First-principles data

| Compound | Space group | Case | experiment | Functional | Remark | Result |
|---|---|---|---|---|---|---|
| InCu3O2 | Cmce | (010) surface, 11.0 Å film | - | DFT-HSE06 | - | CBM depth below vacuum 4.14 eV |
| ScSbSeTe2 | - | Bi on the Se site in a sheet, on 1 of 4 sublattice sites | - | DFT-PBEsol | doubtful | work function 5.02 eV |
| theta-Al2O3 | - | Ge on the Al site (6-fold site), on 1 of 12 sublattice sites | undoped Al2O3 (θ, C2/m): band gap = 7.4 eV | B3LYP | - | calculated largest gap near EF 3.288 eV; calculated E_LUMO − E_HOMO 1.651 eV; net magnetic moment of the simulation cell (spin only) 1 μ_B; maximum site-projected spin moment 0.384 μ_B |
| Co2Hf3Ge4 | C2/m | Si on the Ge site (3-fold site), on 1 of 16 sublattice sites | - | r2SCAN+rVV10 | doubtful: the cells may be in different spin or electronic states, so their differences needn't come from the stated change | density of states N(E) averaged over approximately EF ± 0.4 eV 0.397 states/eV per atom; net magnetic moment of the simulation cell (spin only) 6.62 μ_B |
| ZrSe2 | R-3m | - | - | r2SCAN+D3(BJ)-ATM | - | hole eff. mass (directional harmonic avg.) 0.285 m₀ |
| ordered In0.875Al0.125P0.25Sb0.75 | Pm | - | - | DFT-r2SCAN | - | unit cell dimension a 8.971 Å; lattice constant b 4.488 Å; cell length c 12.69 Å |
| BaMg3Ga2 | C2/m | - | - | DFT-PBEsol | - | lowest zone-center optical phonon frequency (negative if imaginary) 65.00 cm-1 |
| MgSc2MoO6 | R3 | neutral O interstitial, 40-atom cell | - | DFT-HSE06 | - | calculated largest gap near EF 1.687 eV; calculated E_LUMO − E_HOMO 1.585 eV; net magnetic moment of the simulation cell (spin only) 6 μ_B; maximum site-projected spin moment 1.205 μ_B |
| BeZnTe2 | Pmc21 | neutral Zn antisite on the Te site (site 1 of 2), relative to the pure elements, supercell of 32 atoms | - | PET-OMat-S (machine-learned potential) | - | formation enthalpy 3.68 eV |
| ScHfRhZn (110) surface | P4mm | 6.9 Å thin film | - | optPBE-vdW | doubtful: it includes the strain energy of another functional's geometry | surface energy γ 1.54 J/m² |
| Sr6PtNi | P-31c | - | - | DFT-PBEsol | - | density of states N(E) averaged over approximately EF ± 0.4 eV 0.636 states/eV per atom |
| Ru3NiAl4 | I4/mmm | neutral vacant Al site, relative to the pure elements, supercell of 32 atoms | - | DFT-PBEsol | - | formation enthalpy 4.23 eV |
| Ba4SnP | P4/mmm | - | - | DFT-PBEsol | - | density of states N(E) averaged over approximately EF ± 0.4 eV 0.603 states/eV per atom |
| CuZnTe2 (11-20) surface | P3m1 | 6.2 Å thin film | - | r2SCAN+rVV10 | - | density of states N(E) averaged over approximately EF ± 0.2 eV 0.737 states/eV per atom |
| cation-ordered rock-salt Li3NbO4 | - | Sn on the Nb site, on 1 of 4 sublattice sites | - | mBJ | - | net magnetic moment of the simulation cell (spin only) 1 μ_B; maximum site-projected spin moment 0.289 μ_B |
| Al2NP (110) surface | Pmc21 | 9.0 Å thin film | - | DFT-r2SCAN | - | E_vac − E_VBM 5.50 eV |
| Pd13In3 | Amm2 | Zn on the In site (next to 1 In and 11 Pd), on 1 of 6 sublattice sites | - | DFT-HSE06 | - | density of states N(E) averaged over approximately EF ± 0.4 eV 0.481 states/eV per atom |
| Ta2Nb5N7 | P-6m2 | - | - | SG4 | - | formation energy -1.30 eV per atom |
| NaMnCl3 | R-3 | Fe substituting for Mn, 1 in 6 | - | vdW-DF | - | net magnetic moment of the simulation cell (spin only) 29 μ_B; maximum site-projected spin moment 4.493 μ_B |
| L12 TaCo3 | - | W on the Ta site, with 12.5% tungsten | - | DFT-HSE06 | - | density of states N(E) averaged over approximately EF ± 0.4 eV 0.426 states/eV per atom |
| Li2SnO3 (100) surface | Cmc21 | 10.1 Å thin film | - | HSE06@PBE | - | E_vac − E_VBM 7.47 eV |
| K2Mg2Si2O7 (10-10) surface | P-31m | 4.4 Å thin film | - | SOGGA | doubtful: it includes the strain energy of another functional's geometry | surface energy γ 0.89 J/m² |
| TiV2Ir | P42/mmc | neutral Ti vacancy, 32-atom cell, from the pure elements | - | DFT-r2SCAN | - | formation enthalpy 2.32 eV |
| GdCr2Si2 (100) surface | I4/mmm | 3.8 Å thin film | - | PBEsol+SOC | - | work function 4.11 eV |